{"compound": "PbICl (lead chloride iodide)", "system": "nanosheet", "method": "DFT-PBEsol", "mean distance to the closest neighbouring atom [Å]": 2.990, "thickness between the outermost atoms [Å]": 3.866, "cell parameter a [Å]": 7.639, "b lattice parameter [Å]": 13.22, "mean separation ⟨d⟩ between iodine and its 3 closest neighbors [Å]": 3.215, "mean separation ⟨d⟩ between chlorine and its 3 closest neighbors [Å]": 2.895}
{"compound": "SnBiSbTe4", "space_group": "C2/m", "system": "sheet, 2 layers", "method": "rev-vdW-DF2", "mean distance to the closest neighbouring atom [Å]": 3.077, "thickness between the outermost atoms [Å]": 25.19, "mean interlayer spacing ⟨d⟩ [Å]": 13.95}
{"compound": "GaS (gallium(II) sulfide)", "space_group": "P-6m2", "system": "nanosheet, 4 layers", "method": "PBE+D3(BJ)", "mean distance to the closest neighbouring atom [Å]": 2.355, "thickness between the outermost atoms [Å]": 27.70, "mean interlayer spacing ⟨d⟩ [Å]": 7.678}
{"compound": "CuAl6(100) slab", "space_group": "C2/m", "system": "5.6 Å film", "method": "DFT-PBEsol", "mean distance to the closest neighbouring atom [Å]": 2.705, "separation of the film's two opposite outermost atomic planes [Å]": 4.674, "minimum atomic pair distance r_min [Å]": 2.673}